First-principles data

crystal  symmetry  functional  DOS within ~0.2 eV of E_F [states/eV per atom]
BaAg3In  I4mm  r2SCAN  0.442